DFT results

compound, case, method, remark, work function of the bare surface [eV]
unmodified copper (100), "ordered monolayer of the sulfonic acid C6H6O3S (R-SO3H → RSO3* + ½ H2, R = phenyl), molecular coverage 4.51 nm⁻², 2 per periodic cell", optB88-vdW on rev-vdW-DF2 geometries, not checked against measurements; noisy by about 0.05 eV, 4.83
clean Ta-terminated θ-TaN(0001), "ordered monolayer of the amine C10H6F17N (R-NH2 → RNH2*, R = 1H,1H,2H,2H-perfluorodecyl), molecular coverage 3.36 nm⁻², 1 per periodic cell", rev-vdW-DF2, not checked against measurements, 5.26
bare Al(111), "ordered monolayer of the carboxylic acid C12H24O2 (R-COOH → RCOO* + ½ H2, R = undecyl), 3.63 molecules per nm², 1 per cell", r²SCAN+rVV10 on rev-vdW-DF2 geometries, not checked against measurements, 4.17
bare RuO2(110), "ordered monolayer of the sulfonic acid C8H18O3S (R-SO3H → RSO3* + H*, R = octyl, H* on a surface anion), 5.1 molecules per nm², 2 per cell", BEEF-vdW on rev-vdW-DF2 geometries, not checked against measurements; r2SCAN+rVV10's magnetism here may be an artefact, 5.78
unmodified cobalt (0001), "ordered monolayer of the amine C10H6F17N (R-NH2 → RNH2*, R = 1H,1H,2H,2H-perfluorodecyl), molecular coverage 3.17 nm⁻², 1 per periodic cell", optB88-vdW on rev-vdW-DF2 geometries, not checked against measurements; noisy by about 0.05 eV, 5.24
unmodified gold (111), "ordered monolayer of the amine C8H19N (R-NH2 → RNH2*, R = octyl), molecular coverage 5.49 nm⁻², 2 per periodic cell", BEEF-vdW on rev-vdW-DF2 geometries, not checked against measurements; without the herringbone reconstruction, 5.37
unmodified molybdenum (110), "ordered monolayer of the carboxylic acid C8H8O2 (R-COOH → RCOO* + ½ H2, R = benzyl), molecular coverage 4.09 nm⁻², 2 per periodic cell", optB88-vdW on rev-vdW-DF2 geometries, not checked against measurements; noisy by about 0.05 eV, 4.85
bare RuAl(110), "ordered monolayer of the phosphonic acid C6H6F9O3P (R-PO(OH)2 → RPO3H* + ½ H2, R = 1H,1H,2H,2H-perfluorohexyl), 2.28 molecules per nm², 2 per cell", optB88-vdW on rev-vdW-DF2 geometries, not checked against measurements; r2SCAN+rVV10's magnetism here may be an artefact; noisy by about 0.05 eV, 4.93